Calculated properties

According to DFT (r2SCAN), (Mg, Ta)-codoped w-AlN with Mg on 16.7% and Ta on 8.33% of cation sites ((0001) film, in-plane biaxial strain 0%, a single quasi-random Al<sub>36</sub>Mg<sub>8</sub>Ta<sub>4</sub>N<sub>48</sub> configuration) (remark: the same calculation in HSE06 missed its lab check) has a calculated band gap (counting any defect levels) of 2.35 eV.
At the G0W0@PBEsol on r²SCAN+rVV10 geometries level, the Ruddlesden-Popper phase Ba<sub>2</sub>TiO<sub>4</sub> ((001) film at 0% biaxial strain, space group Fmm2) (remark: not checked against measurements) shows a calculated band gap of 4.08 eV.
At the HSE06 on r²SCAN+rVV10 geometries level, wurtzite GaN with Ca on 8.33% of the cation sites and Hf on 8.33% of the cation sites (stress-free, one quasi-random Ga40Ca4Hf4N48 cell, lowest unconstrained path found for polarization reversal in 48 formula units) shows a calculated band gap (at the transition state) of 2.81 eV.
According to DD-PBE0 on r²SCAN+rVV10 geometries, rutile-phase TiO<sub>2</sub> with 3 gallium substituted for titanium and 1 interstitial gallium for every 12 formula units (relaxed to zero stress, lowest-energy configuration sampled, SG P1) (remark: not checked against measurements; the rutile cell can't hold a distortion that may lower it) has a calculated band gap of 3.63 eV.